Simulation summary

hexagonal Ca3CuIn3Ge2 (P-62m)
functional: r²SCAN
minimum copper–indium bond distance d_min: 2.83 angstrom
minimum indium–germanium bond distance d_min: 2.84 angstrom
minimum calcium–copper bond distance d_min: 3.06 angstrom

tetragonal LiTlI4 (I-4)
functional: r²SCAN+rVV10
minimum lithium–iodine bond distance d_min: 2.74 angstrom
minimum thallium–iodine bond distance d_min: 2.81 angstrom

RbKGeI4 (I4mm)
functional: r²SCAN+rVV10
minimum germanium–iodine bond distance d_min: 2.89 angstrom
minimum potassium–iodine bond distance d_min: 3.49 angstrom
minimum rubidium–iodine bond distance d_min: 3.55 angstrom

triclinic Ni2Ge (P-1)
functional: r²SCAN
minimum nickel–germanium bond distance d_min: 2.33 angstrom

BaAuIn (P-6m2)
functional: r²SCAN
minimum gold–indium bond distance d_min: 2.83 angstrom
minimum barium–gold bond distance d_min: 3.62 angstrom

Pd7Al3 (C2/m)
functional: r²SCAN
minimum palladium–aluminum bond distance d_min: 2.53 angstrom

rhombohedral Ti3Ni4Zn (R-3m)
functional: r²SCAN
minimum titanium–nickel bond distance d_min: 2.48 angstrom
minimum nickel–zinc bond distance d_min: 2.59 angstrom

triclinic C6H12N6O10Zn (P-1)
functional: r²SCAN+rVV10
minimum oxygen–hydrogen bond distance d_min: 0.97 angstrom
minimum carbon–hydrogen bond distance d_min: 1.08 angstrom
minimum oxygen–nitrogen bond distance d_min: 1.24 angstrom
minimum carbon–nitrogen bond distance d_min: 1.31 angstrom
dNN(C–C): 1.39 angstrom
minimum zinc–nitrogen bond distance d_min: 2.06 angstrom

HfZrRh2Bi2 (Pm)
functional: r²SCAN
minimum hafnium–rhodium bond distance d_min: 2.75 angstrom
minimum rhodium–bismuth bond distance d_min: 2.75 angstrom
minimum zirconium–rhodium bond distance d_min: 2.77 angstrom

rhombohedral Tl3Sm3HfS8 (R-3m)
functional: r²SCAN+rVV10
minimum hafnium–sulfur bond distance d_min: 2.58 angstrom
minimum samarium–sulfur bond distance d_min: 2.77 angstrom
minimum thallium–sulfur bond distance d_min: 3.19 angstrom

YAu4In3 (R-3m)
functional: r²SCAN
minimum gold–indium bond distance d_min: 2.80 angstrom
minimum yttrium–gold bond distance d_min: 3.04 angstrom

tetragonal MnCo2Zn (P4/mmm)
functional: r²SCAN
minimum manganese–cobalt bond distance d_min: 2.45 angstrom
minimum cobalt–zinc bond distance d_min: 2.49 angstrom

monoclinic LiHoP4O12 (C2/c)
functional: r²SCAN
minimum phosphorus–oxygen bond distance d_min: 1.49 angstrom
minimum lithium–oxygen bond distance d_min: 1.96 angstrom
minimum holmium–oxygen bond distance d_min: 2.27 angstrom

orthorhombic Ca2Zn2In (Cmmm)
functional: r²SCAN
dNN(Zn–Zn): 2.58 angstrom
minimum zinc–indium bond distance d_min: 2.89 angstrom
minimum calcium–zinc bond distance d_min: 3.09 angstrom

orthorhombic Sr2PtCuIn4 (Amm2)
functional: r²SCAN
minimum copper–indium bond distance d_min: 2.71 angstrom
minimum platinum–indium bond distance d_min: 2.79 angstrom
minimum strontium–platinum bond distance d_min: 3.16 angstrom
minimum strontium–copper bond distance d_min: 3.18 angstrom

FePaTcO6 (P-31c)
functional: r²SCAN+U
minimum technetium–oxygen bond distance d_min: 2.01 angstrom
minimum iron–oxygen bond distance d_min: 2.08 angstrom
minimum protactinium–oxygen bond distance d_min: 2.18 angstrom

tetragonal BaLa2CuO5 (I4cm)
functional: r²SCAN+U
minimum copper–oxygen bond distance d_min: 1.90 angstrom
minimum lanthanum–oxygen bond distance d_min: 2.33 angstrom
minimum barium–oxygen bond distance d_min: 2.91 angstrom

trigonal KTlMo2O8 (P-3m1)
functional: r²SCAN
minimum molybdenum–oxygen bond distance d_min: 1.72 angstrom
minimum thallium–oxygen bond distance d_min: 2.21 angstrom
minimum potassium–oxygen bond distance d_min: 2.84 angstrom

triclinic C9H12BIO5 (P-1)
functional: r²SCAN+rVV10
minimum hydrogen–oxygen bond distance d_min: 0.98 angstrom
minimum carbon–hydrogen bond distance d_min: 1.08 angstrom
minimum boron–oxygen bond distance d_min: 1.35 angstrom
minimum carbon–oxygen bond distance d_min: 1.35 angstrom
dNN(C–C): 1.39 angstrom
minimum carbon–iodine bond distance d_min: 2.11 angstrom

tetragonal Sr2Ag3ZnIn4 (P-4m2)
functional: r²SCAN
minimum silver–indium bond distance d_min: 2.73 angstrom
minimum zinc–indium bond distance d_min: 2.74 angstrom
minimum strontium–indium bond distance d_min: 3.57 angstrom

hexagonal Hf3Zr2Ga3 (P63/mcm)
functional: r²SCAN
minimum hafnium–gallium bond distance d_min: 2.74 angstrom
minimum zirconium–gallium bond distance d_min: 2.85 angstrom

monoclinic RbPaCl5 (C2/c)
functional: r²SCAN+rVV10
minimum protactinium–chlorine bond distance d_min: 2.58 angstrom
minimum rubidium–chlorine bond distance d_min: 3.26 angstrom

orthorhombic MgNbB4 (Immm)
functional: r²SCAN
dNN(B–B): 1.76 angstrom
minimum magnesium–boron bond distance d_min: 2.45 angstrom
minimum niobium–boron bond distance d_min: 2.46 angstrom

orthorhombic LiMg3Ag (Cmcm)
functional: r²SCAN
minimum lithium–magnesium bond distance d_min: 2.86 angstrom
minimum magnesium–silver bond distance d_min: 2.86 angstrom